Relaxed structures from a DFT study of As on Si's site at the Si core of the basal 90° Shockley partial in SiC (P63mc)

They can include metastable forms and reference structures, such as a clean host or a free molecule. Learned potentials proposed many of the starting structures, and made any amorphous part.

The defect in the dipole's cell (AsC448Si447, charge -1), relaxed in r2SCAN:
896
Lattice="19.5527 -20.1928 -1.5565 17.7566 20.1928 1.5522 0 0 12.3107" pbc="T T T"
Si 8.972 -2.387 -0.183
C 8.888 -5.505 -0.063
C 17.584 -17.964 -0.021
Si 19.372 -17.341 -0.014
C 19.459 -15.448 -0.014
Si 15.945 -14.792 -0.017
Si 21.245 -14.823 -0.013
C 15.976 -12.901 -0.014
C 21.286 -12.92 -0.013
Si 14.212 -12.27 -0.015
Si 19.515 -12.286 -0.013
Si 24.854 -12.308 -0.019
C 14.207 -10.397 -0.013
C 19.522 -10.395 -0.01
C 24.866 -10.397 -0.012
Si 12.431 -9.789 -0.015
Si 17.743 -9.764 -0.01
Si 23.085 -9.753 -0.01
Si 28.433 -9.757 -0.014
C 12.411 -7.915 -0.019
C 17.72 -7.872 -0.008
C 23.076 -7.844 -0.005
C 28.442 -7.829 -0.007
Si 8.883 -7.355 -0.035
Si 14.171 -7.282 -0.011
Si 19.49 -7.239 -0.005
Si 24.858 -7.193 -0.004
Si 30.234 -7.201 -0.016
C 14.128 -5.405 -0.005
C 19.434 -5.351 0
C 24.829 -5.285 0.003
C 30.26 -5.286 -0.02
Si 10.643 -4.887 -0.018
Si 5.408 -4.814 -0.022
Si 15.873 -4.747 -0.001
Si 21.2 -4.704 0
Si 32.081 -4.687 -0.014
Si 26.621 -4.611 0.026
C 10.65 -3.056 -0.006
C 5.49 -2.927 -0.019
C 15.77 -2.857 0.009
C 21.08 -2.813 0.001
C 32.167 -2.785 -0.022
Si 13.986 -2.254 0.009
Si 3.79 -2.239 0.009
Si 19.264 -2.198 0.006
Si 24.647 -2.128 0.025
Si 30.376 -2.103 -0.037
C 13.779 -0.366 0.033
C 19.045 -0.314 0.009
C 36.014 -0.303 -0.013
C 26.565 -2.683 0.067
C 4.055 -0.346 0.069
Si 5.931 0.243 0.122
Si 11.988 0.229 0.075
Si 27.293 0.611 0.195
Si 9.404 0.204 1.204
C 8.07 -3.029 1.364
C 8.967 2.096 1.415
C 20.234 -17.98 1.528
C 22.122 -15.465 1.527
C 16.811 -15.431 1.522
Si 18.587 -14.807 1.524
Si 23.921 -14.85 1.521
C 13.33 -12.879 1.523
C 18.627 -12.911 1.526
C 23.956 -12.938 1.522
Si 16.86 -12.28 1.525
Si 22.18 -12.294 1.526
C 11.551 -10.409 1.524
C 16.862 -10.396 1.527
C 22.192 -10.394 1.529
C 27.54 -10.407 1.524
Si 9.773 -9.809 1.521
Si 15.086 -9.774 1.527
Si 20.409 -9.76 1.53
Si 25.761 -9.75 1.527
C 9.764 -7.943 1.51
C 15.063 -7.891 1.527
C 20.391 -7.861 1.534
C 25.762 -7.83 1.534
Si 11.529 -7.325 1.526
Si 16.824 -7.255 1.532
Si 22.167 -7.223 1.535
Si 27.547 -7.179 1.536
C 6.256 -5.458 1.515
C 11.507 -5.464 1.531
C 16.77 -5.37 1.537
C 22.116 -5.331 1.54
C 27.553 -5.262 1.546
Si 8.028 -4.878 1.458
Si 13.24 -4.786 1.533
Si 18.525 -4.724 1.54
Si 23.89 -4.672 1.543
Si 29.377 -4.641 1.529
C 2.889 -2.872 1.54
C 13.164 -2.896 1.547
C 18.408 -2.832 1.545
C 23.767 -2.782 1.547
C 29.439 -2.743 1.523
Si 6.372 -2.359 1.526
Si 11.394 -2.31 1.529
Si 16.608 -2.216 1.55
Si 21.934 -2.17 1.545
Si 33.117 -2.17 1.52
C 1.347 -0.317 1.546
C 21.668 -0.294 1.547
C 33.365 -0.278 1.49
Si 35.163 0.338 1.517
As 25.287 0.395 1.48
Si 29.931 0.407 1.484
C 3.355 2.194 1.548
C 30.095 2.303 1.534
Si 5.182 2.797 1.544
Si 10.751 2.758 1.518
Si 31.865 2.9 1.53
C 5.25 4.698 1.535
C 10.688 4.661 1.533
C 16.067 4.713 1.547
C 21.397 4.745 1.549
C 31.931 4.787 1.534
Si 7.057 5.31 1.509
Si 12.47 5.317 1.542
Si 17.839 5.353 1.547
Si 28.436 5.463 1.537
C 7.079 7.231 1.528
C 12.444 7.228 1.542
C 17.798 7.25 1.545
C 23.121 7.275 1.545
C 28.43 7.328 1.537
Si 10.655 7.857 1.539
Si 16.014 7.869 1.545
Si 21.344 7.881 1.545
Si 26.653 7.913 1.543
C 10.658 9.774 1.542
C 16.007 9.764 1.544
C 21.33 9.761 1.542
C 26.644 9.776 1.536
Si 14.23 10.403 1.544
Si 19.559 10.393 1.544
Si 24.868 10.38 1.539
C 24.866 12.249 1.534
C 14.252 12.309 1.546
C 19.572 12.285 1.544
Si 16.04 12.93 1.545
Si 21.347 12.896 1.541
C 16.096 14.824 1.546
C 21.389 14.779 1.542
Si 17.891 15.449 1.547
Si 16.256 17.995 1.547
Si 27.63 -2.053 1.583
C 11.152 -0.421 1.595
C 16.383 -0.331 1.566
C 28.16 -0.197 1.649
Si 3.152 0.302 1.565
Si 14.566 0.285 1.589
Si 19.882 0.325 1.553
C 14.379 2.178 1.555
C 19.721 2.219 1.551
C 24.954 2.346 1.558
Si 16.152 2.821 1.552
Si 21.471 2.857 1.553
Si 26.689 2.996 1.573
C 26.673 4.852 1.561
Si 23.152 5.391 1.55
C 18.006 17.346 1.552
C 6.745 -0.524 1.758
C 8.276 -0.528 2.472
Si 8.807 -2.358 2.907
Si 8.882 -7.342 3.045
C 8.877 -5.481 3.02
C 30.814 -0.242 2.989
Si 32.558 0.363 3.038
Si 7.941 2.72 2.973
C 7.955 4.643 3.027
C 17.578 -17.963 3.058
Si 19.368 -17.341 3.064
C 19.456 -15.447 3.063
Si 15.951 -14.782 3.061
Si 21.243 -14.822 3.064
C 15.98 -12.896 3.064
C 21.285 -12.92 3.064
Si 14.211 -12.277 3.064
Si 19.513 -12.287 3.065
Si 24.856 -12.309 3.059
C 14.208 -10.403 3.065
C 19.521 -10.395 3.068
C 24.868 -10.398 3.065
Si 12.433 -9.795 3.062
Si 17.743 -9.765 3.067
Si 23.085 -9.754 3.068
Si 28.433 -9.755 3.065
C 12.418 -7.925 3.059
C 17.719 -7.873 3.07
C 23.076 -7.845 3.073
C 28.441 -7.827 3.074
Si 14.173 -7.282 3.064
Si 19.488 -7.24 3.073
Si 24.858 -7.194 3.073
Si 30.233 -7.199 3.074
C 14.131 -5.405 3.068
C 19.432 -5.352 3.078
C 24.827 -5.288 3.079
C 30.26 -5.283 3.079
Si 5.409 -4.82 3.064
Si 10.617 -4.832 3.051
Si 15.872 -4.745 3.076
Si 21.197 -4.705 3.08
Si 32.084 -4.692 3.07
Si 26.614 -4.604 3.074
C 5.496 -2.942 3.072
C 10.573 -2.937 3.059
C 15.766 -2.852 3.086
C 21.073 -2.814 3.085
C 32.179 -2.798 3.07
C 26.551 -2.672 3.071
Si 3.785 -2.249 3.079
Si 13.977 -2.247 3.091
Si 19.259 -2.196 3.087
Si 24.627 -2.113 3.082
Si 30.403 -2.102 3.055
C 3.973 -0.35 3.107
C 13.694 -0.365 3.146
C 19.028 -0.314 3.087
C 36.005 -0.302 3.067
Si 5.766 0.24 3.145
Si 0.505 0.321 3.088
Si 17.238 0.31 3.096
Si 22.486 0.341 3.101
C 6.069 2.131 3.067
C 11.66 2.121 3.089
C 17.065 2.205 3.09
C 22.345 2.239 3.095
C 32.714 2.257 3.065
C 27.535 2.389 3.126
Si 2.488 2.831 3.09
Si 13.452 2.783 3.094
Si 18.823 2.841 3.088
Si 24.077 2.893 3.105
Si 34.486 2.871 3.068
Si 29.283 3 3.074
C 13.376 4.682 3.084
C 18.74 4.729 3.086
C 24.036 4.779 3.093
C 29.306 4.855 3.072
Si 9.759 5.281 3.067
Si 15.158 5.335 3.086
Si 20.502 5.369 3.086
Si 25.786 5.436 3.097
Si 31.075 5.437 3.073
C 9.759 7.21 3.076
C 15.122 7.239 3.084
C 20.463 7.259 3.084
C 25.77 7.307 3.085
Si 7.979 7.866 3.07
Si 13.334 7.862 3.083
Si 18.685 7.875 3.084
Si 23.996 7.897 3.083
Si 29.313 7.919 3.077
C 13.332 9.768 3.083
C 18.673 9.763 3.083
C 23.984 9.766 3.078
Si 11.553 10.422 3.082
Si 16.899 10.398 3.083
Si 22.212 10.386 3.081
C 11.569 12.345 3.085
C 16.919 12.297 3.083
C 22.217 12.268 3.079
Si 18.7 12.916 3.083
Si 23.99 12.865 3.073
Si 13.366 12.953 3.083
C 18.754 14.807 3.085
C 13.412 14.852 3.083
Si 20.539 15.426 3.083
Si 15.221 15.468 3.084
C 15.33 17.366 3.084
Si 18.911 17.979 3.091
C 24.2 -0.291 3.159
Si 11.818 0.22 3.191
Si 27.83 0.563 3.378
Si 8.338 0.213 4.294
Si 29.945 0.537 4.442
C 8.056 -3.008 4.497
C 8.795 2.082 4.504
C 20.234 -17.978 4.602
Si 22.038 -17.359 4.608
C 22.122 -15.464 4.602
C 16.808 -15.434 4.6
Si 18.586 -14.809 4.603
Si 23.921 -14.848 4.596
C 13.325 -12.888 4.602
C 18.626 -12.912 4.604
C 23.955 -12.938 4.597
Si 16.859 -12.281 4.604
Si 22.18 -12.294 4.602
C 11.551 -10.41 4.6
C 16.861 -10.396 4.606
C 22.192 -10.394 4.606
C 27.539 -10.408 4.6
Si 9.774 -9.81 4.596
Si 15.085 -9.774 4.604
Si 20.409 -9.76 4.607
Si 25.761 -9.75 4.605
C 9.765 -7.946 4.583
C 15.062 -7.889 4.605
C 20.391 -7.862 4.611
C 25.761 -7.829 4.612
Si 11.528 -7.323 4.589
Si 16.823 -7.255 4.609
Si 22.167 -7.223 4.613
Si 27.543 -7.172 4.613
C 6.257 -5.464 4.597
C 11.506 -5.458 4.584
C 16.769 -5.37 4.615
C 22.118 -5.331 4.619
C 27.532 -5.24 4.622
Si 8.02 -4.87 4.556
Si 13.247 -4.797 4.607
Si 18.524 -4.724 4.618
Si 23.896 -4.675 4.624
Si 29.335 -4.597 4.605
C 2.892 -2.866 4.619
C 13.179 -2.917 4.618
C 18.405 -2.832 4.625
C 23.785 -2.789 4.633
C 29.333 -2.626 4.596
Si 11.413 -2.364 4.629
Si 6.375 -2.3 4.609
Si 16.608 -2.215 4.626
Si 21.933 -2.167 4.625
Si 33.125 -2.171 4.599
C 1.362 -0.317 4.636
C 16.395 -0.33 4.635
C 21.62 -0.296 4.629
C 33.364 -0.281 4.591
Si 14.59 0.287 4.648
Si 19.855 0.323 4.633
Si 35.159 0.338 4.607
Si 25.056 0.367 4.63
C 3.369 2.188 4.632
C 14.394 2.181 4.629
C 19.71 2.22 4.63
C 24.956 2.273 4.639
C 30.14 2.388 4.603
Si 10.682 2.686 4.602
Si 5.203 2.783 4.627
Si 16.159 2.824 4.629
Si 21.458 2.859 4.627
Si 31.89 2.933 4.605
C 10.655 4.621 4.612
C 5.258 4.688 4.615
C 16.071 4.714 4.625
C 21.392 4.747 4.626
C 26.663 4.83 4.639
C 31.943 4.809 4.611
Si 7.064 5.296 4.589
Si 12.453 5.297 4.619
Si 17.841 5.355 4.625
Si 23.144 5.402 4.623
Si 28.427 5.444 4.621
C 7.081 7.223 4.605
C 12.436 7.217 4.62
C 17.8 7.251 4.623
C 23.117 7.282 4.62
C 28.428 7.315 4.617
Si 10.653 7.857 4.616
Si 16.015 7.87 4.622
Si 21.342 7.884 4.622
Si 26.652 7.91 4.621
C 10.658 9.775 4.619
C 16.008 9.765 4.622
C 21.328 9.763 4.62
C 26.644 9.772 4.613
Si 14.23 10.406 4.621
Si 19.558 10.393 4.621
Si 24.869 10.38 4.616
C 14.252 12.312 4.622
C 19.572 12.284 4.621
C 24.867 12.252 4.611
Si 16.04 12.931 4.622
Si 21.346 12.895 4.619
C 16.096 14.825 4.623
C 21.388 14.777 4.62
Si 17.891 15.451 4.624
C 18.005 17.349 4.629
Si 16.253 17.996 4.624
Si 27.36 -2.052 4.659
C 6.593 -0.403 4.687
Si 3.18 0.298 4.664
Si 26.668 2.965 4.657
C 11.022 -0.534 4.84
C 26.859 -0.226 4.76
C 9.48 -0.555 5.515
Si 8.972 -2.387 5.972
C 17.584 -17.964 6.132
Si 19.372 -17.342 6.14
C 19.459 -15.448 6.141
Si 15.942 -14.795 6.138
Si 21.245 -14.823 6.142
C 15.974 -12.903 6.141
C 21.286 -12.921 6.142
Si 14.208 -12.275 6.139
Si 19.514 -12.287 6.142
Si 24.854 -12.308 6.136
C 14.206 -10.4 6.141
C 19.522 -10.396 6.145
C 24.866 -10.398 6.143
Si 12.43 -9.79 6.139
Si 17.743 -9.764 6.144
Si 23.084 -9.754 6.146
Si 28.433 -9.757 6.14
C 12.411 -7.915 6.136
C 17.719 -7.872 6.147
C 28.442 -7.83 6.146
Si 8.883 -7.355 6.119
Si 14.171 -7.281 6.144
Si 30.234 -7.201 6.137
C 8.888 -5.505 6.093
C 14.128 -5.404 6.15
C 30.26 -5.286 6.13
Si 10.643 -4.887 6.138
Si 5.408 -4.814 6.133
Si 32.08 -4.686 6.139
C 10.65 -3.056 6.149
C 5.49 -2.927 6.136
C 32.164 -2.782 6.131
Si 30.373 -2.103 6.114
C 36.014 -0.303 6.141
C 30.649 -0.214 6.051
Si 32.496 0.371 6.107
C 11.687 2.122 6.146
C 32.702 2.257 6.142
Si 7.952 2.724 6.091
Si 34.482 2.868 6.149
C 7.958 4.646 6.127
Si 9.759 5.284 6.146
Si 7.979 7.866 6.147
C 23.075 -7.846 6.151
Si 19.488 -7.24 6.15
Si 24.858 -7.198 6.153
C 19.431 -5.352 6.156
C 24.828 -5.292 6.163
Si 15.873 -4.747 6.155
Si 21.197 -4.706 6.158
Si 26.615 -4.614 6.184
C 15.769 -2.856 6.165
C 21.071 -2.814 6.165
C 26.556 -2.682 6.238
Si 13.986 -2.253 6.165
Si 3.79 -2.239 6.164
Si 19.256 -2.196 6.166
Si 24.628 -2.119 6.185
C 13.779 -0.365 6.19
C 4.056 -0.346 6.224
C 19.024 -0.313 6.182
C 24.214 -0.268 6.151
Si 11.988 0.229 6.231
Si 0.5 0.323 6.162
Si 17.226 0.31 6.184
Si 22.468 0.342 6.152
C 6.099 2.14 6.183
C 17.062 2.204 6.173
C 22.342 2.242 6.163
C 27.515 2.356 6.207
Si 13.464 2.795 6.159
Si 18.822 2.839 6.17
Si 24.065 2.925 6.159
Si 29.268 2.945 6.158
C 13.381 4.689 6.16
C 18.74 4.729 6.166
C 24.029 4.797 6.158
C 29.296 4.82 6.158
Si 15.161 5.338 6.161
Si 20.503 5.369 6.165
Si 25.785 5.437 6.172
Si 31.065 5.424 6.151
C 9.759 7.212 6.153
C 15.124 7.24 6.161
C 20.464 7.259 6.162
C 25.771 7.307 6.162
Si 13.335 7.861 6.158
Si 18.684 7.876 6.162
Si 23.995 7.896 6.16
Si 29.312 7.918 6.154
C 13.334 9.766 6.158
C 18.673 9.763 6.161
C 23.984 9.766 6.155
Si 11.555 10.418 6.158
Si 16.899 10.398 6.161
Si 22.212 10.386 6.158
C 11.574 12.335 6.161
C 16.919 12.297 6.161
C 22.217 12.267 6.157
Si 18.7 12.917 6.16
Si 23.991 12.863 6.152
Si 13.368 12.951 6.162
C 13.417 14.85 6.163
C 18.754 14.808 6.162
Si 20.539 15.429 6.162
Si 15.224 15.467 6.162
C 15.335 17.365 6.163
Si 18.913 17.98 6.171
Si 5.932 0.243 6.277
Si 27.161 0.538 6.486
Si 9.403 0.204 7.359
C 8.07 -3.029 7.519
Si 8.028 -4.878 7.613
C 33.364 -0.279 7.641
Si 25.082 0.528 7.58
C 8.966 2.096 7.57
C 20.235 -17.98 7.683
C 22.122 -15.466 7.683
C 16.812 -15.431 7.676
Si 18.588 -14.807 7.678
Si 23.921 -14.85 7.677
C 13.33 -12.88 7.679
C 18.627 -12.911 7.68
C 23.956 -12.939 7.677
Si 16.86 -12.28 7.679
Si 22.18 -12.294 7.681
C 11.551 -10.408 7.678
C 16.861 -10.396 7.681
C 22.192 -10.394 7.684
C 27.541 -10.408 7.678
Si 9.774 -9.809 7.676
Si 15.086 -9.774 7.68
Si 20.409 -9.761 7.685
Si 25.761 -9.753 7.683
C 9.764 -7.943 7.665
C 15.062 -7.891 7.681
C 20.39 -7.862 7.689
C 25.763 -7.834 7.689
Si 11.529 -7.325 7.681
Si 16.823 -7.255 7.687
Si 22.167 -7.225 7.69
Si 27.549 -7.185 7.69
C 6.256 -5.458 7.67
C 11.507 -5.464 7.686
C 16.769 -5.371 7.693
C 22.116 -5.332 7.696
C 27.557 -5.268 7.699
Si 13.24 -4.786 7.688
Si 18.524 -4.725 7.696
Si 23.89 -4.675 7.7
Si 29.384 -4.653 7.684
C 2.889 -2.872 7.695
C 13.164 -2.895 7.702
C 18.404 -2.834 7.705
C 23.769 -2.784 7.71
C 29.455 -2.758 7.679
Si 6.372 -2.359 7.681
Si 11.393 -2.311 7.685
Si 16.605 -2.216 7.708
Si 21.933 -2.175 7.705
Si 33.117 -2.171 7.674
Si 27.659 -2.087 7.744
C 1.347 -0.317 7.701
C 16.379 -0.331 7.73
C 21.682 -0.294 7.715
Si 3.152 0.302 7.72
Si 14.563 0.285 7.748
Si 19.886 0.326 7.715
Si 35.163 0.337 7.67
Si 29.934 0.394 7.65
C 3.355 2.194 7.704
C 14.379 2.179 7.712
C 19.723 2.22 7.709
C 30.088 2.29 7.694
C 24.913 2.384 7.71
Si 5.182 2.797 7.699
Si 10.751 2.758 7.673
Si 16.152 2.821 7.71
Si 21.471 2.86 7.707
Si 31.861 2.894 7.686
Si 26.666 2.987 7.742
C 5.25 4.698 7.69
C 10.688 4.661 7.688
C 16.067 4.713 7.704
C 21.397 4.747 7.705
C 26.668 4.846 7.718
C 31.925 4.782 7.689
Si 7.057 5.309 7.665
Si 12.469 5.317 7.698
Si 17.839 5.354 7.704
Si 23.149 5.399 7.706
Si 28.429 5.457 7.694
C 7.079 7.231 7.683
C 12.444 7.228 7.698
C 17.799 7.25 7.702
C 23.119 7.28 7.701
C 28.429 7.323 7.692
Si 10.655 7.857 7.694
Si 16.014 7.87 7.701
Si 21.343 7.883 7.701
Si 26.653 7.914 7.697
C 10.658 9.774 7.697
C 16.007 9.765 7.7
C 21.329 9.763 7.698
C 26.645 9.776 7.69
Si 14.23 10.403 7.699
Si 19.559 10.394 7.699
Si 24.868 10.379 7.694
C 24.865 12.248 7.689
C 14.252 12.31 7.7
C 19.572 12.285 7.699
Si 16.04 12.93 7.7
Si 21.347 12.896 7.697
C 16.096 14.824 7.701
C 21.389 14.779 7.697
Si 17.891 15.449 7.702
C 18.006 17.346 7.707
Si 16.256 17.995 7.701
C 11.151 -0.42 7.751
C 28.166 -0.237 7.831
C 6.744 -0.524 7.913
C 8.275 -0.528 8.628
Si 8.806 -2.358 9.062
C 30.824 -0.248 9.149
Si 7.941 2.72 9.128
C 17.58 -17.963 9.212
Si 19.369 -17.34 9.219
C 19.457 -15.447 9.218
Si 15.956 -14.779 9.216
Si 21.243 -14.822 9.219
C 15.983 -12.894 9.219
C 21.285 -12.92 9.22
Si 14.214 -12.272 9.218
Si 19.513 -12.287 9.22
Si 24.856 -12.31 9.214
C 14.209 -10.4 9.219
C 19.521 -10.395 9.223
C 24.868 -10.399 9.221
Si 12.433 -9.793 9.217
Si 17.743 -9.765 9.222
Si 23.085 -9.755 9.223
Si 28.433 -9.757 9.22
C 12.418 -7.925 9.214
C 17.719 -7.873 9.225
C 23.076 -7.846 9.228
C 28.443 -7.831 9.229
Si 8.882 -7.342 9.2
Si 14.173 -7.283 9.219
Si 19.489 -7.24 9.228
Si 24.859 -7.198 9.228
Si 30.235 -7.203 9.229
C 8.877 -5.481 9.176
C 14.13 -5.406 9.223
C 19.432 -5.353 9.234
C 24.832 -5.292 9.231
C 30.264 -5.29 9.235
Si 5.409 -4.82 9.22
Si 10.617 -4.832 9.206
Si 15.872 -4.746 9.232
Si 21.198 -4.707 9.236
Si 32.088 -4.694 9.225
Si 26.622 -4.618 9.228
C 5.496 -2.942 9.228
C 10.573 -2.937 9.214
C 15.764 -2.853 9.243
C 21.075 -2.817 9.243
C 32.186 -2.801 9.226
C 26.574 -2.691 9.221
Si 3.785 -2.249 9.234
Si 13.976 -2.247 9.247
Si 19.261 -2.2 9.244
Si 24.685 -2.113 9.213
Si 30.413 -2.108 9.215
C 19.043 -0.316 9.249
C 36.006 -0.302 9.221
C 24.419 -0.232 9.188
Si 0.505 0.321 9.243
Si 22.566 0.357 9.229
Si 32.565 0.362 9.193
C 6.069 2.131 9.222
C 11.66 2.121 9.245
C 17.07 2.204 9.247
C 22.359 2.245 9.249
C 32.718 2.257 9.217
Si 2.489 2.831 9.245
Si 18.828 2.84 9.246
Si 34.489 2.871 9.222
Si 29.282 2.998 9.232
C 7.955 4.643 9.182
C 13.376 4.682 9.24
C 18.742 4.729 9.243
C 29.306 4.854 9.227
Si 9.759 5.281 9.222
Si 15.157 5.335 9.242
Si 20.505 5.368 9.244
Si 31.075 5.437 9.229
C 9.759 7.209 9.232
C 15.122 7.239 9.24
C 20.465 7.259 9.24
C 25.771 7.315 9.239
Si 7.979 7.865 9.226
Si 13.334 7.862 9.239
Si 18.685 7.876 9.24
Si 23.995 7.899 9.239
Si 29.314 7.92 9.231
C 13.332 9.768 9.239
C 18.673 9.764 9.238
C 23.983 9.768 9.234
Si 11.553 10.422 9.236
Si 16.899 10.398 9.238
Si 22.212 10.387 9.236
C 11.569 12.344 9.239
C 16.919 12.297 9.239
C 22.217 12.268 9.235
Si 18.7 12.917 9.238
Si 23.99 12.866 9.228
Si 13.366 12.953 9.237
C 18.754 14.807 9.24
C 13.413 14.852 9.236
Si 20.539 15.426 9.238
Si 15.222 15.468 9.239
C 15.33 17.366 9.238
Si 18.911 17.979 9.246
C 3.973 -0.35 9.263
C 13.691 -0.365 9.303
Si 5.765 0.24 9.301
Si 11.816 0.22 9.347
Si 17.244 0.31 9.255
C 27.535 2.374 9.28
Si 13.451 2.783 9.25
Si 24.078 2.925 9.262
C 24.035 4.801 9.255
Si 25.786 5.449 9.251
Si 27.896 0.549 9.539
Si 8.338 0.213 10.45
Si 29.968 0.543 10.614
C 9.765 -7.945 10.739
Si 11.528 -7.323 10.745
C 11.505 -5.458 10.739
Si 8.02 -4.869 10.712
C 8.056 -3.008 10.652
C 33.37 -0.281 10.746
C 8.795 2.082 10.659
Si 7.064 5.296 10.744
C 20.233 -17.978 10.758
Si 22.038 -17.359 10.763
C 22.122 -15.464 10.757
C 16.811 -15.432 10.755
Si 18.587 -14.809 10.759
Si 23.92 -14.848 10.752
C 13.334 -12.877 10.757
C 18.627 -12.912 10.76
C 23.955 -12.937 10.753
Si 16.86 -12.279 10.76
Si 22.18 -12.294 10.758
C 11.552 -10.407 10.756
C 16.861 -10.395 10.761
C 22.192 -10.394 10.762
C 27.54 -10.408 10.756
Si 9.774 -9.809 10.752
Si 15.086 -9.772 10.759
Si 20.41 -9.759 10.762
Si 25.761 -9.751 10.761
C 15.062 -7.889 10.76
C 20.392 -7.86 10.766
C 25.762 -7.83 10.767
Si 16.823 -7.255 10.764
Si 22.17 -7.221 10.768
Si 27.545 -7.175 10.768
C 6.257 -5.464 10.752
C 16.769 -5.371 10.77
C 22.124 -5.326 10.772
C 27.538 -5.246 10.777
Si 13.246 -4.798 10.762
Si 18.524 -4.726 10.773
Si 23.904 -4.667 10.769
Si 29.343 -4.603 10.761
C 2.892 -2.866 10.775
C 13.178 -2.918 10.774
C 18.405 -2.835 10.78
C 23.809 -2.771 10.764
C 29.348 -2.637 10.752
Si 11.412 -2.364 10.785
Si 6.375 -2.3 10.764
Si 16.608 -2.217 10.781
Si 21.953 -2.173 10.776
Si 33.128 -2.172 10.757
Si 27.398 -2.065 10.802
C 6.592 -0.403 10.842
C 1.361 -0.317 10.792
C 16.397 -0.331 10.789
C 21.706 -0.295 10.764
Si 3.18 0.298 10.819
Si 14.591 0.287 10.802
Si 19.899 0.324 10.777
Si 35.163 0.339 10.762
Si 25.159 0.395 10.795
C 3.369 2.188 10.787
C 14.395 2.181 10.784
C 19.724 2.218 10.785
C 24.974 2.287 10.789
C 30.157 2.395 10.754
Si 10.682 2.686 10.757
Si 5.202 2.783 10.782
Si 16.161 2.824 10.784
Si 21.472 2.857 10.787
Si 31.901 2.938 10.758
Si 26.683 2.994 10.805
C 10.654 4.621 10.768
C 5.257 4.688 10.771
C 16.071 4.714 10.78
C 21.397 4.746 10.783
C 31.95 4.814 10.765
C 26.669 4.851 10.787
Si 12.452 5.297 10.775
Si 17.842 5.355 10.781
Si 23.148 5.405 10.787
Si 28.435 5.455 10.776
C 7.082 7.223 10.761
C 12.436 7.217 10.775
C 17.8 7.251 10.779
C 23.118 7.283 10.78
C 28.431 7.323 10.772
Si 10.653 7.857 10.771
Si 16.015 7.87 10.778
Si 21.343 7.884 10.779
Si 26.654 7.913 10.776
C 10.658 9.774 10.774
C 16.008 9.765 10.777
C 21.328 9.763 10.776
C 26.645 9.775 10.769
Si 14.23 10.406 10.776
Si 19.558 10.394 10.777
Si 24.869 10.382 10.771
C 14.251 12.312 10.777
C 19.571 12.285 10.777
C 24.867 12.253 10.767
Si 16.04 12.931 10.777
Si 21.346 12.895 10.775
C 16.096 14.825 10.778
C 21.388 14.777 10.776
Si 17.891 15.451 10.779
C 18.005 17.349 10.784
Si 16.254 17.995 10.779
C 26.926 -0.247 10.877
C 11.02 -0.534 10.995
C 9.479 -0.555 11.671
C 30.671 -0.219 12.209
Si 7.952 2.724 12.247
C 24.252 -0.281 12.277
Si 0.5 0.323 12.318
Si 17.237 0.31 12.33
Si 22.507 0.346 12.322
Si 32.504 0.37 12.263
C 6.099 2.14 12.338
C 11.687 2.122 12.3
C 17.066 2.204 12.325
C 22.357 2.24 12.325
C 32.707 2.259 12.298
C 27.558 2.428 12.335
Si 13.464 2.795 12.313
Si 18.826 2.838 12.324
Si 24.089 2.904 12.317
Si 34.485 2.869 12.305
Si 29.3 2.98 12.3
C 7.958 4.646 12.282
C 13.381 4.689 12.315
C 18.741 4.727 12.32
C 24.038 4.785 12.32
C 29.316 4.849 12.312
Si 9.759 5.284 12.302
Si 15.16 5.339 12.316
Si 20.504 5.367 12.321
Si 25.789 5.439 12.326
Si 31.079 5.44 12.307
C 9.76 7.212 12.309
C 15.124 7.24 12.316
C 20.464 7.258 12.318
C 25.772 7.309 12.317
Si 7.979 7.866 12.303
Si 13.335 7.861 12.313
Si 18.685 7.875 12.318
Si 23.996 7.898 12.317
Si 29.316 7.922 12.31
C 13.334 9.766 12.314
C 18.673 9.763 12.316
C 23.984 9.767 12.312
Si 11.555 10.417 12.314
Si 16.899 10.398 12.316
Si 22.212 10.386 12.314
C 11.574 12.334 12.318
C 16.919 12.297 12.316
C 22.217 12.267 12.313
Si 18.7 12.917 12.316
Si 23.991 12.863 12.307
Si 13.369 12.95 12.318
C 13.418 14.848 12.319
C 18.754 14.808 12.317
Si 20.539 15.429 12.317
Si 15.224 15.467 12.318
C 15.337 17.364 12.319
Si 18.913 17.98 12.327
